Calculated properties

| compound | space group | theory | ρ_calc [g/cm³] | ΔE vs. competing phases [meV per atom] | E_coh per atom [eV/atom] | electronic density of states at the Fermi level N(EF) [per eV per atom] |
|---|---|---|---|---|---|---|
| GaThI (gallium thorium iodide) | P-3m1, trigonal | r²SCAN+rVV10 | 7.88 | -44 | 4.65 | 0.35 |